Computed values

1. Ni5Ge in Cmmm, no. 65: WC net magnetization 0.10 Bohr magnetons per atom
2. Fe5Pt2PdNi2 in Pmmm, (110) surface, 6.4 Å film: EAM (force field) surface energy γ 1.93 J m-2
3. Hf5TiC3N3 in P3m1, no. 156, O_N defect (site 2 of 3), sublattice concentration 1/9: r²SCAN mean density of states in a window of roughly ±0.4 eV centred on EF 0.245 states/eV per atom
4. SnPtGe in F-43m, no. 216, (110) slab, film 8.8 angstroms in thickness: r2SCAN+SOC surface energy γ 0.68 J m-2
5. Sr3Pd4Bi2Sb2 in P-3m1, no. 164, In_Bi defect, sublattice concentration 1/8: r²SCAN mean density of states in a window of roughly ±0.4 eV centred on EF 0.328 states/eV per atom
6. CaPtAuAl2 in P4/nmm, no. 129, neutral Ca_Au defect, calculated in a cell of 30 atoms: r2SCAN+SOC mean density of states in a window of roughly ±0.4 eV centred on EF 0.467 states/eV per atom
7. Ni4Cu3Zn in I4/mmm, no. 139, (100) slab, film 4.0 angstroms in thickness: r2SCAN+rVV10 (remark: doubtful: the cells may be in different spin or electronic states, so their differences needn't come from the stated change) work function φ 4.80 eV
8. Ti6Al2C in Fm-3m, no. 225: mBEEF calculated band-gap energy 0.00 eV
9. Ti4Nb4Mo7Pb in Imma, no. 74, distant pair: r2SCAN+SOC (remark: doubtful: it includes the strain energy of another functional's geometry) pair interaction energy E_int (negative values indicate attraction) 0.500 eV
10. In2Ga3P3As2 in Cm, no. 8, Cd_Ga defect (site 2 of 3), sublattice concentration 1/9: r²SCAN (remark: doubtful) substitutional energy 1.00 eV
11. BaMgPt2Al in I-4m2, (100) surface, 8.6 Å film: r²SCAN work function φ 3.26 eV
12. Y4PdGa12 in Im-3m: HSE (remark: doubtful) mean density of states in a window of roughly ±0.4 eV centred on EF 0.201 states/eV per atom